Within r2SCAN+rVV10, LaRu2Ge2 (I4/mmm) is found to have a density of 8.68 g/cm³, an energy above competing phases of -122 meV/atom, a cohesive energy of 5.89 eV/atom and a states at Fermi level of 0.38 per eV per atom.

LiYCu₄Te₄ (P2/m) was studied in r2SCAN+rVV10, where its density equals 6.50 g/cm³, its energy above competing phases equals 71 meV/atom and its cohesive energy equals 3.83 eV/atom.

Within r2SCAN meta-GGA, CsLuF4 (P4/nmm) is found to have a density of 5.34 g/cm³, an energy above competing phases of 48 meV/atom and a cohesive energy of 5.32 eV/atom.

KNaMg₂F₆ (R3) was studied in r2SCAN meta-GGA, where its density equals 3.08 g/cm³, its energy above competing phases equals 24 meV/atom and its cohesive energy equals 4.58 eV/atom.